Calculations on the (100) orthorhombic BBeCsN2 surface (space group Pmc21) with r2SCAN+rVV10 yield a workfunction of 1.48 eV.

With DFT (r2SCAN), we obtain for hexagonal Cu4IrZn (space group P-6) a volume per atom of 12.4 Å^3/atom.

With DFT (r2SCAN), we obtain for the (11-1) surface of Ba2Pd2Zn (space group C2/c) a workfunction of 2.28 eV.

With r2SCAN+rVV10, we obtain for Zr2TlP (space group R-3m) a net spin moment of 0.00 Bohr magnetons per atom.

Calculations on rhombohedral InLaTe2 (space group R-3m) with r2SCAN+rVV10 yield a heat of formation of -1.22 eV/atom.

Calculations on ruthenium (0001) with an overlayer of platinum (strain −1.5%, temperature 300 °C, pressure 3000 Pa) with PBE (remark: counted from water less hydrogen) yield an O adsorbate energy of 1.93 eV.

With DFT (PBEsol), we obtain for orthorhombic B2Fe2Sm (space group Fddd) a volume per atom of 12.2 Å^3/atom.

With hybrid DFT (HSE06), we obtain for a (111) diamond face strained by −0.7% with hydrogen on two thirds of its sites and OH on the rest an ionisation potential of 4.42 eV.

With effective-mass theory with HSE06 parameters and dopant level, we obtain for GaP containing 1×10¹⁷ Cd atoms/cm³ and strained by +0.45% a binding energy Eb of 62.8 meV and an RMS radius of 1.90 nm.

Calculations on BiZnO2Cl (space group P21/m) with r2SCAN+D4 yield a volume per atom of 17.3 Å^3/atom.

Calculations on the (001) surface of As-containing Si at −3% strain and a relative Ga chemical potential of −1.1 eV with r2SCAN yield a surface energy (E_surf) of 1.46 J m⁻², a mean value of the surface stress of 1.51 N/m, a distance in Δμ to the closest phase boundary of 0.33 eV and a ΔE (segregation) of -1.26 eV.

With hybrid DFT (HSE06), we obtain for monoclinic AgAu2CsS2 (space group C2/m) a calculated E_gap of 2.32 eV.

With DFT (r2SCAN), we obtain for monoclinic NO2PtRh (space group P21/c) a heat of formation of -0.27 eV/atom.

Calculations on the (01-12) surface of Cd2I3 (space group P-3m1) with r2SCAN+rVV10 yield a surface energy per unit area of 0.23 J m⁻².

Calculations on cubic Os2SiTi (space group Fm-3m) with DFT (r2SCAN) yield a heat of formation of -0.70 eV/atom.

Calculations on cubic NpSi3 (space group Pm-3m) with DFT (r2SCAN) yield a volumetric mass density of 8.24 g/cc, an energy relative to competing phases of 113 meV/atom, a cohesive energy of the solid of 4.89 eV/atom and a DOS at the Fermi level of 0.48 per eV per atom.